Calculated properties

With optB88-vdW//r²SCAN+rVV10, we obtain for the reaction RuCpEt(CO)2 → Ru(C5H5)Et(CO)* + CO (RuCpEt(CO)2 = dicarbonyl(cyclopentadienyl)(ethyl)ruthenium) at a full inhibitor layer of (dimethylamino)trimethylsilane (bound by SiMe3(NMe2) + H* → SiC3H9* + C2H7N; 2.8 per nm²), less one molecule per cell, on a-SiO₂ with an OH site density of 4.1 sites/nm² (A = 1.45 nm² per cell) (remark: not checked against measurements; one patch of a glass that a learned potential made; the slab has a lower form) a transition-state energy relative to the separated reactants of 1.38 eV, an energy barrier with respect to the adsorbed state of 2.33 eV, an inhibitor-induced shift in transition-state energy (inhibited minus uninhibited surface, each at its best site) of 0.36 eV, a reaction energy to the adsorbed products, relative to the separated reactants of 1.17 eV and a reaction energy from the separated reactants to the separated products of 1.45 eV. With HSE06-D3(BJ)//r²SCAN+rVV10, we obtain for the reaction HfCl4 → HfCl3* + Cl* at a full inhibitor layer of ethanol (bound by EtOH + OH* → C2H5O* + H2O; 5.9 per nm²), less one molecule per cell, on amorphous HfO2 with 6.7 OH per nm² (1.19 nm² cell) (remark: not checked against measurements; one patch of a glass that a learned potential made; the top may be a constrained point on the way into the layer) a transition-state energy relative to the separated reactants of -1.21 eV and an inhibitor-induced shift in transition-state energy (inhibited minus uninhibited surface, each at its best site) of 1.16 eV. Calculations on the reaction [C2H5S]* + HfCl4 → Cl* + [C2H5S]HfCl3 at a full inhibitor layer of diethyl sulfide (bound by Et2S → C2H5S* + C2H5*; 2.5 per nm²) on clean ruthenium (0001) surface (A = 1.57 nm² per cell) with r²SCAN+rVV10 (remark: not checked against measurements; from a constrained structure, not a true saddle; the products lie above the transition state) yield a transition-state energy relative to the separated reactants of 0.37 eV. Calculations on the reaction HfCp2Cl2 → Hf(C5H5)2Cl* + Cl* (HfCp2Cl2 = dichlorobis(cyclopentadienyl)hafnium) at a full inhibitor layer of acetylacetone (enol) (bound by Hacac → C5H7O2* + ½ H2; 2.7 per nm²) on clean tungsten (110) surface (A = 1.48 nm² per cell) with r²SCAN+rVV10 (remark: not checked against measurements; other bonds change too; the inhibitors move aside, over an unknown barrier) yield a transition-state energy relative to the separated reactants of -0.02 eV and an energy barrier with respect to the adsorbed state of 0.52 eV. Calculations on the reaction [C6H5S]* + MoCl5 → Cl* + [C6H5S]MoCl4 at a full inhibitor layer of benzenethiol (bound by PhSH + OH* → C6H5S* + H2O; 2.7 per nm²), less one molecule per cell, on a-Al₂O₃ with an OH site density of 7.2 sites/nm² (A = 1.11 nm² per cell) with HSE06-D3(BJ)//r²SCAN+rVV10 (remark: not checked against measurements; an unconfirmed saddle; one patch of a glass that a learned potential made; the slab has a lower form) yield a transition-state energy relative to the separated reactants of -1.15 eV and an energy barrier with respect to the adsorbed state of 0.71 eV. Calculations on the reaction Ru(tmm)(CO)3 → Ru(tmm)(CO)2* + CO (Ru(tmm)(CO)3 = tricarbonyl(trimethylenemethane)ruthenium) at a full inhibitor layer of trichloro(propyl)silane (bound by Si(nPr)Cl3 + H* → SiC3H7Cl2* + HCl; 2.6 per nm²) on amorphous Si3N4 with 4.3 NH2 and 4.3 NH per nm² (1.16 nm² cell) with optB88-vdW//r²SCAN+rVV10 (remark: not checked against measurements; a higher saddle may lie on the way; from a constrained structure, not a true saddle; its edge-sharing tetrahedra may be unusually reactive; one patch of a glass that a learned potential made; the slab has a lower form) yield a transition-state energy relative to the separated reactants of 1.62 eV, an energy barrier with respect to the adsorbed state of 2.45 eV and an inhibitor-induced shift in transition-state energy (inhibited minus uninhibited surface, each at its best site) of 0.92 eV.